Simulation summary

[SevenNet-0 (machine-learned potential)] monoclinic TaNbV3 intermetallic (Cm), at 9 GPa (remark: without LO-TO splitting): ω_max(Γ) = 238 cm-1
[r2SCAN] rhombohedral ordered InAs0.8Sb0.2 (R3m), -0.75% uniaxial strain along [11-20] (remark: without LO-TO splitting): ω_max(Γ) = 224 cm-1
[PBEsol] orthorhombic Ca2IrRhN2 (calcium iridium rhodium nitride) (Pmmm), on the lattice of Sr2IrRhN2 (remark: without LO-TO splitting): ω_max(Γ) = 864 cm-1
[HSE06] delta′-niobium nitride (P63/mmc), +1.6% uniaxial strain along [0001], other dimensions held (remark: without LO-TO splitting): ω_max(Γ) = 672 cm-1
[r2SCAN] rhombohedral Ba4N2HBr (R-3m), +1.5% biaxial strain in the (0001) plane, other dimensions held (remark: without LO-TO splitting): ω_max(Γ) = 695 cm-1
[r2SCAN] Ba2AuCu (R3m), +2.4% uniaxial strain along [1-100], other dimensions held (remark: without LO-TO splitting): ω_max(Γ) = 125 cm-1
[PET-OMat-S (machine-learned potential)] trigonal TaTi2SiC4 (P3m1) (remark: without LO-TO splitting): ω_max(Γ) = 765 cm-1
[PET-OMAD-S (machine-learned potential)] orthorhombic Ga3PAsN (Imm2) (remark: without LO-TO splitting): ω_max(Γ) = 455 cm-1
[PET-OMat-S+D3(BJ) (machine-learned potential)] orthorhombic InAl5P6 (indium aluminum phosphide) (C222) (remark: without LO-TO splitting): ω_max(Γ) = 451 cm-1
[HSE06] tetragonal YPdRhGe2 (yttrium palladium rhodium germanide) (I-4m2) (remark: without LO-TO splitting): ω_max(Γ) = 270 cm-1
[HISS] orthorhombic Al2Se2Te (Immm) (remark: without LO-TO splitting): ω_max(Γ) = 345 cm-1
[r2SCAN+D3(BJ)] trigonal ZrTiVS6 (zirconium titanium vanadium sulfide) (P3m1), on the lattice of ZrTiSnS6 (remark: without LO-TO splitting): ω_max(Γ) = 362 cm-1
[r2SCAN] pyrite-type Ir3Te8 (R-3) (remark: without LO-TO splitting): ω_max(Γ) = 183 cm-1
[PBEsol] CaPd2PAs (I4mm) (remark: without LO-TO splitting): ω_max(Γ) = 349 cm-1
[r2SCAN] rhombohedral ordered Ga0.75Al0.25N (R3m), +0.8% uniaxial strain along [11-20] (remark: without LO-TO splitting): ω_max(Γ) = 783 cm-1
[r2SCAN] tetragonal CoPd3Ni4 intermetallic (P4/mmm) (remark: without LO-TO splitting): ω_max(Γ) = 259 cm-1